Computed values

Task: estimate the LDA result for Au2AgNiIn2 (space group C2).
Answer: density of states within about 0.2 eV of the Fermi energy 0.437 states/eV per atom

Task: estimate the vdW-DF-cx result for HfAl<sub>5</sub> (space group Cmmm) (ε_[001] = -1%, uniaxial).
Answer: density of states within about 0.2 eV of the Fermi energy 0.518 states/eV per atom, elastic strain energy 0.652 meV atom⁻¹ and uniaxial stress σ (positive in tension) -1.389 GPa

Task: estimate the LDA result for ordered Sn<sub>0.25</sub>Ge<sub>0.75</sub> (space group P-4m2) (biaxially strained by +1% in the (001) plane, cell otherwise fixed).
Answer: density of states within about 0.2 eV of the Fermi energy 0.075 states/eV per atom, elastic strain energy 2.251 meV atom⁻¹ and mean in-plane stress σ<sub>∥</sub> (positive = tensile) 1.321 GPa

Task: estimate the vdW-DF2 result for NiGa2O4 (space group P-3m1).
Answer: density of states within about 0.2 eV of the Fermi energy 0.159 states/eV per atom, spin polarisation of the electronic states near the Fermi level 83.39 % and maximum atom-resolved spin moment 1.543 μ_B